{"formula": "CdScLaLi", "sg": "F-43m", "xc": "r²SCAN", "density of states within about 0.2 eV of the Fermi level [states/eV per atom]": 1.267, "mean Fermi velocity [10⁵ m/s]": 2.384}
{"formula": "Ni2Sr2Si5Ge", "sg": "Amm2", "case": "under 2 GPa", "xc": "r²SCAN", "density of states within about 0.2 eV of the Fermi level [states/eV per atom]": 0.289}
{"formula": "Au3B2", "sg": "R-3c", "case": "on the lattice of Pt3B2", "xc": "HSE06", "density of states within about 0.2 eV of the Fermi level [states/eV per atom]": 0.268}
{"formula": "FeVSb", "sg": "P63/mmc", "case": "uniaxially strained by +3% along [1-100], zero transverse strain", "xc": "PBEsol", "density of states within about 0.2 eV of the Fermi level [states/eV per atom]": 1.402, "energy relative to the unstrained cell [meV/atom]": 10.76, "uniaxial stress, positive in tension [GPa]": 7.735}
{"formula": "Cd2SrO3", "sg": "Cmmm", "case": "lattice fixed to that of SrCu2O3", "xc": "WC", "density of states within about 0.2 eV of the Fermi level [states/eV per atom]": 0.266}
{"formula": "Al4CuAg2Pt", "sg": "P3m1", "xc": "HSE06", "density of states within about 0.2 eV of the Fermi level [states/eV per atom]": 0.158}
{"formula": "anti-NiAs-type NbN", "case": "-1.5% uniaxial deformation along [1-100]", "xc": "HISS", "density of states within about 0.2 eV of the Fermi level [states/eV per atom]": 0.108, "energy relative to the unstrained cell [meV/atom]": 4.732, "uniaxial stress, positive in tension [GPa]": -9.758}
{"formula": "WV", "sg": "Cmmm", "case": "lattice fixed to that of TaW", "xc": "SCAN", "density of states within about 0.2 eV of the Fermi level [states/eV per atom]": 1.127, "mean Fermi velocity [10⁵ m/s]": 4.127}
{"formula": "AgIrTi4", "sg": "P4/mmm", "xc": "LDA (VWN)", "density of states within about 0.2 eV of the Fermi level [states/eV per atom]": 0.555}
{"formula": "TaNbWMo3", "sg": "Pm", "xc": "LAK", "density of states within about 0.2 eV of the Fermi level [states/eV per atom]": 0.461}
{"formula": "Ag3Pt", "sg": "Pm-3m", "case": "+2% uniaxial deformation along [001]", "xc": "PBEsol", "density of states within about 0.2 eV of the Fermi level [states/eV per atom]": 0.342, "mean Fermi velocity [10⁵ m/s]": 8.391, "energy relative to the unstrained cell [meV/atom]": 1.469, "uniaxial stress, positive in tension [GPa]": 1.525}
{"formula": "CaAg5Si", "sg": "P4/mmm", "case": "on the lattice of CaPd5Si", "xc": "optB88-vdW", "density of states within about 0.2 eV of the Fermi level [states/eV per atom]": 0.365}
{"formula": "BiFePbSrO6", "sg": "F-43m", "case": "lattice fixed to that of SrPbFeNbO6", "xc": "OFR2", "density of states within about 0.2 eV of the Fermi level [states/eV per atom]": 0.323, "spin polarisation near the Fermi level [%]": -85.54, "largest spin moment on one atom [μB]": 2.376}
{"formula": "RuTaBaAs2", "sg": "I-4m2", "xc": "optB86b-vdW", "density of states within about 0.2 eV of the Fermi level [states/eV per atom]": 0.576}
{"formula": "TiHf2Se3Te3", "sg": "P3m1", "case": "under 1 GPa", "xc": "HSE06+D3(BJ)", "density of states within about 0.2 eV of the Fermi level [states/eV per atom]": 0.192}
{"formula": "BaSi2", "sg": "P6/mmm", "case": "-1% uniaxial deformation along [11-20]", "xc": "AM05", "density of states within about 0.2 eV of the Fermi level [states/eV per atom]": 0.581, "mean Fermi velocity [10⁵ m/s]": 5.527, "energy relative to the unstrained cell [meV/atom]": 0.291, "uniaxial stress, positive in tension [GPa]": -0.495}